First-principles data

a-InGaO (In:Ga = 2:1), Ga atom (with a share of the trapped electrons; neighbours O at 1.88, 1.91, 1.95 and 2.11 Å; nearest metal Ga at 2.49 Å; 2.09 Å from the defect) at an O vacancy holding one H (charge -1; as H on metal; the missing O was bonded to 2 In and 2 Ga; nearest metals In at 1.9 Å, Ga at 2.1 Å, In at 2.2 Å, Ga at 2.3 Å and Ga at 3.4 Å) | r2SCAN meta-GGA (remark: a learned potential made the glass; it may ionize in a larger cell; metals trap two of the electrons, and in HSE06 such forms are almost never as stable as charge +1; includes a lasting rearrangement of the glass) | Δns in the atomic sphere relative to the same atom without the defect 0.07
amorphous In-Ga-Zn oxide (In:Ga:Zn = 1:2:1), Ga atom (with a share of the trapped electrons; neighbours O at 1.90, 1.93, 2.12 and 2.31 Å; nearest metal Ga at 2.70 Å; 1.53 Å from the defect) at an O vacancy (charge 0; the missing O was bonded to 1 In and 2 Ga; nearest metals Ga at 1.5 Å, Ga at 1.6 Å, In at 2.3 Å, Zn at 2.9 Å and Zn at 2.9 Å) | r2SCAN meta-GGA (remark: a learned potential made the glass) | Δns in the atomic sphere relative to the same atom without the defect 0.10
amorphous-phase InGaZnO₄, Zn atom (with a share of the trapped electrons; neighbours O at 1.95 and 1.97 Å; H at 1.61 Å; nearest metal In at 2.63 Å; 1.61 Å from the defect) at an O vacancy holding one H (charge -1; as H on metal; the missing O was bonded to 2 In and 2 Zn; nearest metals Zn at 1.8 Å, Zn at 2.0 Å, In at 2.1 Å, In at 2.6 Å and Zn at 3.8 Å) | r2SCAN meta-GGA (remark: a learned potential made the glass; it may ionize in a larger cell; metals trap two of the electrons, and in HSE06 such forms are almost never as stable as charge +1) | Δns in the atomic sphere relative to the same atom without the defect 0.10
a-In–Ga–Zn–O with cation ratio In:Ga:Zn = 1:4:1, Ga atom (with a share of the trapped electrons; neighbours O at 1.88, 1.94 and 1.96 Å; nearest metal Ga at 2.59 Å; 1.41 Å from the defect) at an O vacancy (charge 0; the missing O was bonded to 3 Ga and 1 Zn; nearest metals Ga at 1.4 Å, Ga at 1.8 Å, Ga at 2.4 Å, Zn at 2.5 Å and Ga at 3.7 Å) | r2SCAN meta-GGA (remark: a learned potential made the glass) | Δns in the atomic sphere relative to the same atom without the defect 0.10
a-In–Ga–Zn–O with cation ratio In:Ga:Zn = 2:1:1, Ga atom (with a share of the trapped electrons; neighbours O at 1.90, 1.91 and 1.96 Å; nearest metal In at 2.80 Å; 1.46 Å from the defect) at an O vacancy holding one H (charge -1; as H on metal; the missing O was bonded to 1 In, 1 Ga and 1 Zn; nearest metals Ga at 1.5 Å, In at 1.8 Å, Zn at 2.1 Å, In at 3.6 Å and In at 3.6 Å) | r2SCAN meta-GGA (remark: a learned potential made the glass; it may ionize in a larger cell; metals trap two of the electrons, and in HSE06 such forms are almost never as stable as charge +1) | Δns in the atomic sphere relative to the same atom without the defect 0.09
a-GaZnO (Ga:Zn = 1:1), Ga atom (with a share of the trapped electrons; neighbours O at 1.88 and 1.92 Å; H at 1.65 Å; nearest metal Ga at 2.52 Å; 1.15 Å from the defect) at an O vacancy holding one H (charge -1; as H on metal; the missing O was bonded to 2 Ga and 1 Zn; nearest metals Ga at 1.2 Å, Ga at 1.7 Å, Zn at 2.7 Å, Ga at 3.5 Å and Zn at 3.6 Å) | r2SCAN meta-GGA (remark: a learned potential made the glass; metals trap two of the electrons) | Δns in the atomic sphere relative to the same atom without the defect 0.11
a-In–Ga–Zn–O with cation ratio In:Ga:Zn = 2:3:1, Ga atom (with a share of the trapped electrons; neighbours O at 1.86, 1.88 and 1.89 Å; nearest metal Zn at 2.45 Å; 1.65 Å from the defect) at an O vacancy (charge 0; the missing O was bonded to 2 In, 1 Ga and 1 Zn; nearest metals Zn at 1.6 Å, Ga at 1.7 Å, In at 2.4 Å, In at 2.6 Å and In at 3.5 Å) | r2SCAN meta-GGA (remark: a learned potential made the glass) | Δns in the atomic sphere relative to the same atom without the defect 0.10
a-GaZnO (Ga:Zn = 1:2), Ga atom (with a share of the trapped electrons; neighbours O at 1.86, 1.87 and 1.99 Å; nearest metal Zn at 2.44 Å; 2.39 Å from the defect) at interstitial H (charge -1; as a hydroxyl; nearest metals Ga at 2.4 Å, Zn at 2.5 Å, Zn at 2.5 Å, Zn at 2.7 Å and Zn at 2.7 Å) | r2SCAN meta-GGA (remark: a learned potential made the glass; metals trap two of the electrons, and in HSE06 such forms are almost never as stable as charge +1; includes a lasting rearrangement of the glass) | Δns in the atomic sphere relative to the same atom without the defect 0.11
a-In–Ga–Zn–O with cation ratio In:Ga:Zn = 1:3:6, Ga atom (with a share of the trapped electrons; neighbours O at 1.86, 1.90, 1.99 and 2.11 Å; nearest metal In at 2.65 Å; 3.57 Å from the defect) at interstitial H (charge -1; as a hydroxyl; nearest metals Zn at 2.6 Å, Zn at 2.6 Å, Zn at 2.6 Å, Ga at 2.7 Å and Zn at 2.7 Å) | r2SCAN meta-GGA (remark: a learned potential made the glass; metals trap two of the electrons, and in HSE06 such forms are almost never as stable as charge +1; includes a lasting rearrangement of the glass) | Δns in the atomic sphere relative to the same atom without the defect 0.07
a-InZnO (In:Zn = 1:1), In atom (with a share of the trapped electrons; neighbours O at 2.13, 2.16 and 2.22 Å; nearest metal In at 3.09 Å; 1.66 Å from the defect) at an O vacancy (charge 0; the missing O was bonded to 2 In and 2 Zn; nearest metals In at 1.7 Å, In at 2.0 Å, Zn at 2.1 Å, Zn at 2.5 Å and In at 3.6 Å) | r2SCAN meta-GGA (remark: a learned potential made the glass) | Δns in the atomic sphere relative to the same atom without the defect 0.15
a-GaZnO (Ga:Zn = 5:1), Ga atom (with a share of the trapped electrons; neighbours O at 1.87, 1.99 and 2.01 Å; nearest metal Ga at 2.53 Å; 1.18 Å from the defect) at an O vacancy with one H 2.0 Å away (charge -1; as H on metal; the missing O was bonded to 3 Ga; the metals nearest to the vacant site are Ga at 1.2 Å, Ga at 1.5 Å, Ga at 2.9 Å, Ga at 3.3 Å and Ga at 3.5 Å) | r2SCAN meta-GGA (remark: a learned potential made the glass; metals trap two of the electrons; includes a lasting rearrangement of the glass) | Δns in the atomic sphere relative to the same atom without the defect 0.11
amorphous In-Ga-Zn oxide (In:Ga:Zn = 10:1:1), In atom (with a share of the trapped electrons; neighbours O at 2.16, 2.21, 2.21 and 2.35 Å; nearest metal In at 3.00 Å; 1.96 Å from the defect) at an O vacancy (charge 0; the missing O was bonded to 4 In; nearest metals In at 1.7 Å, In at 2.0 Å, In at 2.5 Å, In at 2.9 Å and Zn at 3.7 Å) | r2SCAN meta-GGA (remark: a learned potential made the glass) | Δns in the atomic sphere relative to the same atom without the defect 0.12
a-InZnO (In:Zn = 1:3), Zn atom (with a share of the trapped electrons; neighbours O at 1.91, 1.99 and 1.99 Å; nearest metal In at 2.62 Å; 4.74 Å from the defect) at interstitial H (charge -1; as a hydroxyl; nearest metals Zn at 2.3 Å, Zn at 2.5 Å, Zn at 2.7 Å, In at 2.7 Å and In at 2.7 Å) | r2SCAN meta-GGA (remark: a learned potential made the glass; it may ionize in a larger cell; metals trap two of the electrons, and in HSE06 such forms are almost never as stable as charge +1) | Δns in the atomic sphere relative to the same atom without the defect 0.05
amorphous In-Ga oxide (In:Ga = 1:5), Ga atom (with a share of the trapped electrons; neighbours O at 1.90, 1.92 and 1.98 Å; nearest metal Ga at 2.54 Å; 2.54 Å from the defect) at interstitial H (charge -1; as a hydroxyl; nearest metals Ga at 2.4 Å, Ga at 2.5 Å, Ga at 2.5 Å, Ga at 2.7 Å and Ga at 2.8 Å) | r2SCAN meta-GGA (remark: a learned potential made the glass; metals trap two of the electrons, and in HSE06 such forms are almost never as stable as charge +1) | Δns in the atomic sphere relative to the same atom without the defect 0.14
a-In–Ga–Zn–O with cation ratio In:Ga:Zn = 3:2:1, Zn atom (with a share of the trapped electrons; neighbours O at 1.94, 2.00 and 2.19 Å; nearest metal Ga at 2.53 Å; 1.48 Å from the defect) at an O vacancy (charge 0; the missing O was bonded to 1 In, 1 Ga and 1 Zn; nearest metals Zn at 1.5 Å, Ga at 1.7 Å, In at 2.5 Å, In at 3.1 Å and Ga at 3.4 Å) | r2SCAN meta-GGA (remark: a learned potential made the glass) | Δns in the atomic sphere relative to the same atom without the defect 0.07
a-InGaO (In:Ga = 1:1), Ga atom (with a share of the trapped electrons; neighbours O at 1.90, 1.90, 2.02 and 2.18 Å; nearest metal In at 2.65 Å; 1.71 Å from the defect) at an O vacancy with one H 3.3 Å away (charge -1; as H on metal; the missing O was bonded to 1 In and 2 Ga; the metals nearest to the vacant site are In at 1.5 Å, Ga at 1.7 Å, Ga at 2.7 Å, Ga at 3.5 Å and In at 3.7 Å) | r2SCAN meta-GGA (remark: a learned potential made the glass; metals trap two of the electrons, and in HSE06 such forms are almost never as stable as charge +1) | Δns in the atomic sphere relative to the same atom without the defect 0.05
a-InZnO (In:Zn = 5:1), In atom (with a share of the trapped electrons; neighbours O at 2.11, 2.17, 2.24, 2.26 and 2.34 Å; nearest metal In at 2.91 Å; 2.42 Å from the defect) at an O vacancy holding one H (charge -1; as H on metal; the missing O was bonded to 4 In; nearest metals In at 2.0 Å, In at 2.2 Å, In at 2.3 Å, In at 2.4 Å and Zn at 3.3 Å) | r2SCAN meta-GGA (remark: a learned potential made the glass; it may ionize in a larger cell; metals trap two of the electrons, and in HSE06 such forms are almost never as stable as charge +1) | Δns in the atomic sphere relative to the same atom without the defect 0.04
a-In–Ga–Zn–O with cation ratio In:Ga:Zn = 2:1:3, In atom (with a share of the trapped electrons; neighbours O at 2.16, 2.17, 2.25, 2.26 and 2.61 Å; nearest metal Zn at 2.62 Å; 2.06 Å from the defect) at an O vacancy (charge 0; the missing O was bonded to 2 In and 1 Zn; nearest metals Zn at 1.3 Å, In at 2.1 Å, In at 2.2 Å, Ga at 2.9 Å and Ga at 3.0 Å) | r2SCAN meta-GGA (remark: a learned potential made the glass) | Δns in the atomic sphere relative to the same atom without the defect 0.12
a-In–Ga–Zn–O with cation ratio In:Ga:Zn = 3:1:1, Zn atom (with a share of the trapped electrons; neighbours O at 1.96, 1.97 and 2.18 Å; nearest metal Zn at 2.51 Å; 1.55 Å from the defect) at an O vacancy with one H 2.1 Å away (charge -1; as H on metal; the missing O was bonded to 1 In and 3 Zn; the metals nearest to the vacant site are Zn at 1.6 Å, Zn at 1.9 Å, In at 2.0 Å, Zn at 2.7 Å and Zn at 3.3 Å) | r2SCAN meta-GGA (remark: a learned potential made the glass; it may ionize in a larger cell; metals trap two of the electrons, and in HSE06 such forms are almost never as stable as charge +1) | Δns in the atomic sphere relative to the same atom without the defect 0.10
a-In–Ga–Zn–O with cation ratio In:Ga:Zn = 3:1:2, In atom (with a share of the trapped electrons; neighbours O at 2.15, 2.17, 2.23 and 2.23 Å; nearest metal In at 2.78 Å; 4.21 Å from the defect) at interstitial H (charge -1; as a hydroxyl; nearest metals Ga at 2.3 Å, Zn at 2.5 Å, In at 2.6 Å, In at 2.8 Å and Zn at 2.8 Å) | r2SCAN meta-GGA (remark: a learned potential made the glass; it may ionize in a larger cell; metals trap two of the electrons, and in HSE06 such forms are almost never as stable as charge +1) | Δns in the atomic sphere relative to the same atom without the defect 0.14
a-In–Ga–Zn–O with cation ratio In:Ga:Zn = 5:1:6, In atom (with a share of the trapped electrons; neighbours O at 2.10, 2.15, 2.18 and 2.58 Å; nearest metal Zn at 2.65 Å; 4.13 Å from the defect) at interstitial H (charge -1; as a hydroxyl; nearest metals Zn at 2.5 Å, Zn at 2.6 Å, Ga at 2.6 Å, Zn at 2.7 Å and Zn at 3.0 Å) | r2SCAN meta-GGA (remark: a learned potential made the glass; it may ionize in a larger cell; metals trap two of the electrons, and in HSE06 such forms are almost never as stable as charge +1; includes a lasting rearrangement of the glass) | Δns in the atomic sphere relative to the same atom without the defect 0.16
a-In–Ga–Zn–O with cation ratio In:Ga:Zn = 5:1:3, In atom (with a share of the trapped electrons; neighbours O at 2.16, 2.20, 2.28 and 2.30 Å; nearest metal Zn at 2.80 Å; 1.94 Å from the defect) at an O vacancy (charge 0; the missing O was bonded to 2 In and 2 Zn; nearest metals Zn at 1.5 Å, In at 1.9 Å, In at 2.0 Å, Zn at 2.9 Å and Zn at 3.5 Å) | r2SCAN meta-GGA (remark: a learned potential made the glass; the structure isn't a minimum in HSE06) | Δns in the atomic sphere relative to the same atom without the defect 0.11
a-In–Ga–Zn–O with cation ratio In:Ga:Zn = 2:1:2, In atom (with a share of the trapped electrons; neighbours O at 2.11, 2.17, 2.22 and 2.31 Å; nearest metal In at 2.84 Å; 2.1 Å from the defect) at an O vacancy with one H 2.9 Å away (charge -1; as H on metal; the missing O was bonded to 2 Ga and 1 Zn; the metals nearest to the vacant site are In at 2.1 Å, In at 2.1 Å, Zn at 2.2 Å, Zn at 3.3 Å and Ga at 3.4 Å) | r2SCAN meta-GGA (remark: a learned potential made the glass; it may ionize in a larger cell; metals trap two of the electrons, and in HSE06 such forms are almost never as stable as charge +1; includes a lasting rearrangement of the glass) | Δns in the atomic sphere relative to the same atom without the defect 0.09